formula  case  theory  remark  stable charge with the Fermi level at the VBM of Ge [e]  stable charge with the Fermi level at the CBM of Ge [e]
interstitial H near the interface of GeO2 on Ge(001)  6.3 Å into the Ge from interface 1, bonded to 2 Ge at charge +1, bonded to 1 Ge at charge -1  TASK  one site in one model; shallow levels aren't counted; its depth differs with its charge  1  -1